Computed values

- cluster of 6 Zn atoms on Ir(111), minimum-energy surface-parallel geometry: r2SCAN+rVV10 shortest Zn-Zn distance in the cluster 2.64 Å, shortest distance to a surface Ir atom 2.54 Å, Q_Bader of the cluster 1.79 e, Hirshfeld net spin population N↑ − N↓ of the cluster 0.0 μB, E_adh (vs. isolated cluster at its as-adsorbed geometry, positive if bound) 12.05 eV
- cluster of 2 Zn atoms on Mo(110), minimum-energy surface-parallel geometry: r2SCAN+rVV10 shortest Zn-Zn distance in the cluster 2.64 Å, shortest distance to a surface Mo atom 2.58 Å, Q_Bader of the cluster -0.25 e, Hirshfeld net spin population N↑ − N↓ of the cluster 0.0 μB, E_adh (vs. isolated cluster at its as-adsorbed geometry, positive if bound) 4.00 eV
- cluster of 3 Zn atoms on Cu(111), minimum-energy surface-parallel geometry: r2SCAN+rVV10 shortest Zn-Zn distance in the cluster 2.59 Å, shortest distance to a surface Cu atom 2.43 Å, Q_Bader of the cluster 0.38 e, Hirshfeld net spin population N↑ − N↓ of the cluster 0.0 μB, E_adh (vs. isolated cluster at its as-adsorbed geometry, positive if bound) 4.39 eV